First-principles data

With r²SCAN, we obtain for Hf_Ti^0 in tetragonal HfTi2Zn3 [P4/mmm, #123] (24-atom host supercell) an average nearest-neighbor outward relaxation at the defect site of 0.039 angstrom and a maximum host-atom displacement Δr_max of 0.076 angstrom.
Calculations on V_In^0 in hexagonal Ca3InN3 [P6_3/m, #176] (28-atom host supercell) with r²SCAN yield an average nearest-neighbor outward relaxation at the defect site of 0.209 angstrom and a maximum host-atom displacement Δr_max of 0.307 angstrom.
With r²SCAN, we obtain for V_Ti^0 in orthorhombic TiTaCo2Al4 [Pmm2, #25] (32-atom host supercell) an average nearest-neighbor outward relaxation at the defect site of 0.014 angstrom and a maximum host-atom displacement Δr_max of 0.197 angstrom.
Calculations on V_Y^0 in tetragonal MgY2Sn9 [P4/mmm, #123] (24-atom host supercell) with r²SCAN yield an average nearest-neighbor outward relaxation at the defect site of -0.104 angstrom and a maximum host-atom displacement Δr_max of 0.316 angstrom.
Calculations on V_Nb^0 (site 1 of 3) in trigonal Nb3Mo3Al2C4 [P3m1, #156] (48-atom host supercell) with r²SCAN yield an average nearest-neighbor outward relaxation at the defect site of 0.005 angstrom and a maximum host-atom displacement Δr_max of 0.126 angstrom.
Calculations on V_P^0 (next to 2 Ga and 2 In) in tetragonal In3GaP2As2 [P-4m2, #115] (32-atom host supercell) with r²SCAN yield an average nearest-neighbor outward relaxation at the defect site of -0.115 angstrom and a maximum host-atom displacement Δr_max of 0.696 angstrom.
With r²SCAN, we obtain for Zn_Hg^0 (next to 3 Se and 1 Te) in rhombohedral HgZnSeTe [R3m, #160] (32-atom host supercell) an average nearest-neighbor outward relaxation at the defect site of -0.157 angstrom and a maximum host-atom displacement Δr_max of 0.184 angstrom.
Calculations on v_Au^0 in tetragonal V3Au2 [I4/mmm, #139] (25-atom host supercell) with r²SCAN yield an average nearest-neighbor outward relaxation at the defect site of -0.054 angstrom and a maximum host-atom displacement Δr_max of 0.111 angstrom.